Simulation summary

The (010) surface of orthorhombic ordered ThSi0.5Ge0.5 in Pmc2_1 (d_slab = 11.7 Å) was studied in r2SCAN meta-GGA, where its surface energy equals 1.52 J/m².

Within PBEsol+U, the (010) surface of monoclinic ordered Hf0.5Ti0.5O2 in P2_1/m (d_slab = 3.8 Å) (remark: doubtful: it includes the strain energy of another functional's geometry) is found to have a surface energy of 0.55 J/m².

Within WC, the (100) surface of monoclinic TiWNi4 in C2/m (d_slab = 7.8 Å) (remark: doubtful: it includes the strain energy of another functional's geometry) is found to have a surface energy of 3.20 J/m².

Within DFT (PBE), the (100) surface of monoclinic niobium diarsenide in C2/m (d_slab = 12.3 Å) is found to have a surface energy of 1.41 J/m².

The (010) surface of monoclinic Ti2N2O in Cc (d_slab = 5.2 Å) was studied in MACE-MPA-0 (machine-learned potential), where its surface energy equals 1.33 J/m².

The (001) surface of orthorhombic perovskite strontium hafnate in Pnma (d_slab = 5.7 Å) was studied in DFT (PBEsol), where its surface energy equals 1.24 J/m².

Within DFT (PBEsol), the (111) surface of La3Mg in Pm-3m (8.7 Å film) is found to have a surface energy of 0.83 J/m².

Within DFT (PBE), the (100) surface of orthorhombic TaV in Cmmm (d_slab = 4.8 Å) is found to have a surface energy of 2.37 J/m².

Within vdW-DF-C09, the (100) surface of SrAgCoAs2 in P4/nmm (6.5 Å film) (remark: doubtful: it includes the strain energy of another functional's geometry) is found to have a surface energy of 1.25 J/m².

Within rigid-ion Morse (force field), the (100) surface of tetragonal BaSrTiO4 in I4mm (d_slab = 3.9 Å) is found to have a surface energy of 1.02 J/m².

Within DFT-LDA, the (001) surface of monoclinic NiCu in C2/m (d_slab = 12.6 Å) is found to have a surface energy of 2.39 J/m².

Within PET-MAD-S 1.6 (machine-learned potential), the (11-20) surface of hexagonal BaAgAs in P6_3/mmc (d_slab = 4.6 Å) is found to have a surface energy of 0.74 J/m².

The (001) surface of FeB in Pnma (7.9 Å film) was studied in PET-OMat-S (machine-learned potential), where its surface energy equals 2.84 J/m².

The (11-20) surface of rhombohedral La2FeAlO6 in R-3 (d_slab = 8.3 Å) was studied in DFT (PBE) (remark: not the ground state), where its surface energy equals 0.89 J/m².

The (100) surface of orthorhombic Cd2ZnTe3 in Imm2 (d_slab = 8.9 Å) was studied in LDA+U (remark: doubtful: it includes the strain energy of another functional's geometry), where its surface energy equals 0.35 J/m².

Within PET-OMat-S (machine-learned potential), the (11-20) surface of CuPt-ordered In0.5Ga0.5As in R3m (d_slab = 8.4 Å) is found to have a surface energy of 0.45 J/m².

The (110) surface of B2 iron monoaluminide (d_slab = 10.2 Å) was studied in DFT-LDA (remark: doubtful: it includes the strain energy of another functional's geometry), where its surface energy equals 2.59 J/m².

The (001) surface of palladium (d_slab = 5.9 Å) was studied in rVV10 (remark: doubtful: it includes the strain energy of another functional's geometry), where its surface energy equals 1.80 J/m². In experiments on Pd (fcc, Fm-3m), the mean surface energy is 2.1 J/m².

The (110) surface of tetragonal Ta2V3CN4 in I4/mmm (d_slab = 8.4 Å) was studied in DFT (PBEsol), where its surface energy equals 1.28 J/m².

The (100) surface of tetragonal zirconium trialuminide (d_slab = 8.0 Å) was studied in DFT (PBEsol), where its surface energy equals 1.87 J/m².

Within PET-OMat-S (machine-learned potential), the (100) surface of WGeSi in I4mm (6.6 Å film) is found to have a surface energy of 2.21 J/m².

The (010) surface of monoclinic AgPS3 in C2/m (d_slab = 6.7 Å) was studied in RPBE (remark: doubtful: it includes the strain energy of another functional's geometry), where its surface energy equals 0.03 J/m².

The (010) surface of orthorhombic CoAuSi2 in Pmn2_1 (d_slab = 11.0 Å) was studied in DFT (PBEsol) (remark: doubtful: it includes the strain energy of another functional's geometry), where its surface energy equals 1.58 J/m².

The (11-20) surface of hexagonal ordered Ta0.5Nb0.5N in P-6m2 (d_slab = 7.4 Å) was studied in PET-OMAD-S (machine-learned potential), where its surface energy equals 2.57 J/m².